Simulation summary

r²SCAN predicts that Li4Ta3NbO12 (R3) (remark: signs depend on the cell's orientation) has an electrons' part of the Pockels coefficient (r33) of -2.96 pm/V, an electrons' part of the Pockels coefficient (r51) of -0.62 pm/V, an electrons' part of the Pockels coefficient (r13) of -0.62 pm/V, an electrons' part of the Pockels coefficient (r22) of -0.03 pm/V, an electrons' part of the Pockels coefficient (r11) of 0.04 pm/V and an electrons' part of the Pockels coefficient (r41) of 0.00 pm/V.
r²SCAN gives AlGaBaO₄ (C2) (remark: signs depend on the cell's orientation) an electrons' part of the Pockels coefficient (r32) of -0.51 pm/V, an electrons' part of the Pockels coefficient (r43) of -0.50 pm/V, an electrons' part of the Pockels coefficient (r61) of 0.19 pm/V, an electrons' part of the Pockels coefficient (r22) of 0.23 pm/V, an electrons' part of the Pockels coefficient (r52) of 0.16 pm/V and an electrons' part of the Pockels coefficient (r41) of 0.15 pm/V.
r²SCAN predicts that VCu₃Se₂S₂ (Cmm2) (remark: signs depend on the cell's orientation) has an electrons' part of the Pockels coefficient (r33) of 0.63 pm/V, an electrons' part of the Pockels coefficient (r23) of 0.47 pm/V, an electrons' part of the Pockels coefficient (r51) of -0.39 pm/V, an electrons' part of the Pockels coefficient (r42) of 0.47 pm/V and an electrons' part of the Pockels coefficient (r13) of -0.38 pm/V.
r²SCAN and r²SCAN+rVV10 gives CuAl5Te8 (C2) (remark: signs depend on the cell's orientation) an electrons' part of the Pockels coefficient (r12) of 2.57 pm/V, an electrons' part of the Pockels coefficient (r61) of 2.56 pm/V, an electrons' part of the Pockels coefficient (r32) of -2.42 pm/V, an electrons' part of the Pockels coefficient (r43) of -2.39 pm/V, an electrons' part of the Pockels coefficient (r22) of 0.54 pm/V and an electrons' part of the Pockels coefficient (r52) of -0.05 pm/V.
r²SCAN gives MgAl2TiO6 (R3) (remark: signs depend on the cell's orientation) an electrons' part of the Pockels coefficient (r33) of -0.98 pm/V, an electrons' part of the Pockels coefficient (r11) of -1.02 pm/V, an electrons' part of the Pockels coefficient (r22) of 0.27 pm/V, an electrons' part of the Pockels coefficient (r13) of 0.06 pm/V, an electrons' part of the Pockels coefficient (r51) of 0.06 pm/V and an electrons' part of the Pockels coefficient (r41) of 0.00 pm/V.
r²SCAN gives LiSr₃Be₃B₃O₉F₄ (R3m) (remark: signs depend on the cell's orientation) an electrons' part of the Pockels coefficient (r33) of -0.33 pm/V, an electrons' part of the Pockels coefficient (r22) of -0.69 pm/V, an electrons' part of the Pockels coefficient (r13) of 0.02 pm/V and an electrons' part of the Pockels coefficient (r51) of 0.02 pm/V.
r²SCAN and r²SCAN+rVV10 gives W3Se2S4 (P3m1) (remark: signs depend on the cell's orientation) an electrons' part of the Pockels coefficient (r33) of 0.64 pm/V, an electrons' part of the Pockels coefficient (r51) of -0.17 pm/V, an electrons' part of the Pockels coefficient (r22) of 0.07 pm/V and an electrons' part of the Pockels coefficient (r13) of -0.06 pm/V.
r²SCAN predicts that GaLiO₂ (Pna2₁) (remark: signs depend on the cell's orientation) has an electrons' part of the Pockels coefficient (r33) of -0.41 pm/V, an electrons' part of the Pockels coefficient (r23) of 0.14 pm/V, an electrons' part of the Pockels coefficient (r42) of 0.14 pm/V, an electrons' part of the Pockels coefficient (r13) of -0.02 pm/V and an electrons' part of the Pockels coefficient (r51) of -0.02 pm/V.
r²SCAN and r²SCAN+rVV10 predicts that MoTe₂ (P6̄m2) (remark: signs depend on the cell's orientation) has an electrons' part of the Pockels coefficient (r22) of -0.26 pm/V.
r²SCAN and r²SCAN+rVV10 predicts that CdC₂H₃PO₃·H₂O (Pmn2₁) (remark: signs depend on the cell's orientation) has an electrons' part of the Pockels coefficient (r33) of 0.48 pm/V, an electrons' part of the Pockels coefficient (r23) of -0.16 pm/V, an electrons' part of the Pockels coefficient (r13) of -0.13 pm/V, an electrons' part of the Pockels coefficient (r51) of -0.11 pm/V and an electrons' part of the Pockels coefficient (r42) of -0.15 pm/V.
r²SCAN and r²SCAN+rVV10 predicts that MgAl2Te2Se2 (C2) (remark: signs depend on the cell's orientation) has an electrons' part of the Pockels coefficient (r12) of -2.17 pm/V, an electrons' part of the Pockels coefficient (r43) of 1.91 pm/V, an electrons' part of the Pockels coefficient (r61) of -2.15 pm/V, an electrons' part of the Pockels coefficient (r32) of 1.93 pm/V, an electrons' part of the Pockels coefficient (r22) of -0.31 pm/V and an electrons' part of the Pockels coefficient (r52) of -0.37 pm/V.
r²SCAN gives Zr₇O₁₁N₂ (P1) (remark: signs depend on the cell's orientation) an electrons' part of the Pockels coefficient (r33) of -0.56 pm/V, an electrons' part of the Pockels coefficient (r23) of 0.15 pm/V, an electrons' part of the Pockels coefficient (r13) of 0.19 pm/V, an electrons' part of the Pockels coefficient (r51) of 0.19 pm/V, an electrons' part of the Pockels coefficient (r11) of 0.08 pm/V and an electrons' part of the Pockels coefficient (r42) of 0.15 pm/V.
r²SCAN gives Ca2SiB2O7 (P-421m) (remark: signs depend on the cell's orientation) an electrons' part of the Pockels coefficient (r41) of -0.10 pm/V and an electrons' part of the Pockels coefficient (r63) of -0.10 pm/V.
r²SCAN and r²SCAN+rVV10 predicts that SnSiSe4 (P-42c) (remark: signs depend on the cell's orientation) has an electrons' part of the Pockels coefficient (r41) of -2.00 pm/V and an electrons' part of the Pockels coefficient (r63) of -2.06 pm/V.
r²SCAN predicts that sodalite-type Al₆Ca₄O₁₂S (I4̄3m) (remark: signs depend on the cell's orientation) has an electrons' part of the Pockels coefficient (r41) of 0.31 pm/V.
r²SCAN predicts that ZnGa2Se2S2 (C2) (remark: signs depend on the cell's orientation) has an electrons' part of the Pockels coefficient (r43) of 2.56 pm/V, an electrons' part of the Pockels coefficient (r12) of -2.65 pm/V, an electrons' part of the Pockels coefficient (r32) of 2.57 pm/V, an electrons' part of the Pockels coefficient (r61) of -2.62 pm/V, an electrons' part of the Pockels coefficient (r41) of -0.12 pm/V and an electrons' part of the Pockels coefficient (r63) of -0.12 pm/V.
r²SCAN and r²SCAN+rVV10 gives CdMg₂TeSe₂ (Cmc2₁) (remark: signs depend on the cell's orientation) an electrons' part of the Pockels coefficient (r33) of -1.74 pm/V, an electrons' part of the Pockels coefficient (r42) of 0.84 pm/V, an electrons' part of the Pockels coefficient (r23) of 0.86 pm/V, an electrons' part of the Pockels coefficient (r51) of 0.84 pm/V and an electrons' part of the Pockels coefficient (r13) of 0.86 pm/V.
r²SCAN gives MgSiP₂ (Pna2₁) (remark: signs depend on the cell's orientation) an electrons' part of the Pockels coefficient (r33) of -2.06 pm/V, an electrons' part of the Pockels coefficient (r42) of 1.38 pm/V, an electrons' part of the Pockels coefficient (r23) of 1.44 pm/V, an electrons' part of the Pockels coefficient (r51) of 1.32 pm/V and an electrons' part of the Pockels coefficient (r13) of 1.32 pm/V.
r²SCAN predicts that Zn₃Se₂S (Cc) (remark: signs depend on the cell's orientation) has an electrons' part of the Pockels coefficient (r33) of 2.20 pm/V, an electrons' part of the Pockels coefficient (r11) of -1.54 pm/V, an electrons' part of the Pockels coefficient (r62) of 1.54 pm/V, an electrons' part of the Pockels coefficient (r21) of 1.54 pm/V, an electrons' part of the Pockels coefficient (r42) of -1.10 pm/V and an electrons' part of the Pockels coefficient (r51) of -1.09 pm/V.
r²SCAN gives monoclinic Mo₂BaTeO₉ (remark: signs depend on the cell's orientation) an electrons' part of the Pockels coefficient (r12) of 0.25 pm/V, an electrons' part of the Pockels coefficient (r32) of 0.68 pm/V, an electrons' part of the Pockels coefficient (r22) of 0.71 pm/V, an electrons' part of the Pockels coefficient (r61) of 0.23 pm/V, an electrons' part of the Pockels coefficient (r52) of -0.45 pm/V and an electrons' part of the Pockels coefficient (r43) of 0.59 pm/V.
r²SCAN predicts that YNbPt2Sn2 (Pmn21) (remark: signs depend on the cell's orientation) has an electrons' part of the Pockels coefficient (r51) of -0.27 pm/V, an electrons' part of the Pockels coefficient (r33) of 0.40 pm/V, an electrons' part of the Pockels coefficient (r13) of -0.27 pm/V, an electrons' part of the Pockels coefficient (r23) of 0.49 pm/V and an electrons' part of the Pockels coefficient (r42) of 0.48 pm/V.
r²SCAN gives BaNa₂Si₂O₆ (P2₁) (remark: signs depend on the cell's orientation) an electrons' part of the Pockels coefficient (r32) of 0.00 pm/V, an electrons' part of the Pockels coefficient (r12) of -0.13 pm/V, an electrons' part of the Pockels coefficient (r52) of -0.01 pm/V, an electrons' part of the Pockels coefficient (r61) of -0.13 pm/V, an electrons' part of the Pockels coefficient (r43) of 0.00 pm/V and an electrons' part of the Pockels coefficient (r22) of 0.20 pm/V.
r²SCAN and r²SCAN+rVV10 gives Mg₂TeS (P3m1) (remark: signs depend on the cell's orientation) an electrons' part of the Pockels coefficient (r33) of 0.31 pm/V, an electrons' part of the Pockels coefficient (r13) of -0.34 pm/V, an electrons' part of the Pockels coefficient (r22) of 0.16 pm/V and an electrons' part of the Pockels coefficient (r51) of -0.33 pm/V.
r²SCAN and r²SCAN+rVV10 predicts that Zr₂Se₃S₃ (Pm) (remark: signs depend on the cell's orientation) has an electrons' part of the Pockels coefficient (r11) of 2.95 pm/V, an electrons' part of the Pockels coefficient (r51) of -0.60 pm/V, an electrons' part of the Pockels coefficient (r13) of -0.35 pm/V, an electrons' part of the Pockels coefficient (r31) of -0.58 pm/V, an electrons' part of the Pockels coefficient (r33) of -0.75 pm/V and an electrons' part of the Pockels coefficient (r53) of -0.38 pm/V.